With LAK, we obtain for V2Se2Te (space group R3m) a net magnetic moment of 0.8 μB per atom.

Calculations on Sr2RhO4 (distrontium rhodate) (space group I4/mmm, no. 139) (at 10 GPa) with PBEsol (remark: doubtful) yield a net magnetic moment of 0.1 μB per atom.

Calculations on Sr2Ni2Cd (space group C2/c, no. 15) with PBE yield a net magnetic moment of 0.0 μB per atom.

With LDA, we obtain for B2 FeRh (space group Pm-3m) a net magnetic moment of 2.1 μB per atom. Experimentally, it has a saturation moment per atom of 1.85 μB (CsCl-type, polycrystal, 52.0 at.% Rh; high-temperature ferromagnetic phase, extrapolated to 0 K, magnetization).

Calculations on ordered FeSe0.5Te0.5 (space group Pmmn, no. 59) with PBEsol yield a net magnetic moment of 0.8 μB per atom.

Calculations on Ti2RuIrO8 (space group Cmm2, no. 35) (-3% uniaxial strain along [010]) with LDA yield a net magnetic moment of 0.0 μB per atom.

With PBEsol, we obtain for Cu2NiTe3 (space group P-6m2) a net magnetic moment of 0.0 μB per atom.

With PBEsol, we obtain for MnPdPt3Ni3 (space group P4mm) a net magnetic moment of 0.7 μB per atom.

Calculations on ordered Ta0.5Nb0.5MoCo6 (space group P-6m2, no. 187) (+1% biaxial strain in the (0001) plane) with PBE yield a net magnetic moment of 0.3 μB per atom.

With PBE, we obtain for rutile iron difluoride (+1% biaxial strain in the (001) plane) (remark: doubtful: it relaxed to a cell whose proportions differ from the given one's by over 8%) a net magnetic moment of 0.0 μB per atom. When FeF2 (amorphous) is measured, the saturation moment per atom is 1.3 μB (film, approximate; saturated at high field, below 21 K, magnetization).

Calculations on NaCrP2O7 (sodium chromium diphosphate) (space group P2_1, no. 4) with r²SCAN yield a net magnetic moment of 0.3 μB per atom.

Calculations on MnGaTaO5 (space group C2/c, no. 15) with PBE+U yield a net magnetic moment of 0.0 μB per atom.